At the r²SCAN with hybrid band edges level, 4H-SiC with an a-Sc0.6B0.4O1.5 overlayer (remark: a learned potential made the glass; this method failed a lab check: barrier for electrons) shows a conduction-edge offset (barrier for electrons) of 1.284 eV.

According to r²SCAN+rVV10 with HSE06 band edges, P4/mbm Nb3B2(110) on P42/ncm AuBr(001) (remark: this method failed a lab check: a barrier's change between two metals on one substrate) has an n-type SBH of 2.11 eV and a p-type SBH of 0.39 eV.

At the r²SCAN with HSE06 band edges level, a Ca2N contact to GaN(10-10) (remark: this method failed its lab check) shows an n-type SBH of 1.16 eV and a p-type SBH of 1.99 eV.

According to r²SCAN with HSE06 band edges, a HfIr3 contact to InP(001) (remark: this method failed its lab check) has an n-type SBH of 0.47 eV and a p-type SBH of 0.87 eV.

At the r²SCAN+rVV10 with HSE06 band edges level, P63/mmc Ti(0001)/C2/m Ga4GeO8(20-1) (remark: this method failed a lab check: a barrier's change between two metals on one substrate) shows an n-type SBH of 0.41 eV and a p-type SBH of 3.83 eV.

At the r²SCAN+rVV10 with HSE06 band edges level, Fd-3m LaMg2(100)/Pmc21 AlGaN2(010) [wurtzite (10-10)] (remark: this method failed a lab check: a barrier's change between two metals on one substrate) shows an n-type SBH of 2.23 eV and a p-type SBH of 2.16 eV.

At the r²SCAN with HSE06 band edges level, an YSe contact to ZnSe(001) (remark: this method failed its lab check) shows an n-type SBH of 0.60 eV and a p-type SBH of 1.69 eV.

At the r²SCAN+rVV10 with HSE06 band edges level, Pm-3n Nb3Te(110) on F-43m TiNiSn(110) (remark: this method failed a lab check: a barrier's change between two metals on one substrate) shows an n-type SBH of 0.11 eV and a p-type SBH of 0.48 eV.

According to r²SCAN with HSE06 band edges, HfGe2 on 4H-SiC(000-1) (remark: this method failed its lab check) has an n-type SBH of 1.43 eV and a p-type SBH of 1.70 eV.

According to r²SCAN+rVV10 with HSE06 band edges, P6/mmm LaGa2(10-12)/Fd-3m Ge(100) (remark: this method failed a lab check: a barrier's change between two metals on one substrate) has an n-type SBH of 0.47 eV and a p-type SBH of 0.20 eV.

At the r²SCAN with HSE06 band edges level, a EuSi2 contact to Ge(110) shows an n-type SBH of 0.66 eV and a p-type SBH of -0.01 eV.

According to r2SCAN meta-GGA, As in place of Si at the interface of TiC(111) on 4H-SiC(000-1) (3.05×10¹⁴ per cm²) (remark: a nearly equal site gives another shift; the Fermi level reaches a band edge; the cell has a built-in field; an idealized interface; this method failed its lab check on Si and Ge) has an n-type SBH of -0.30 eV and a Schottky barrier height to p-type material, φBp of 2.90 eV.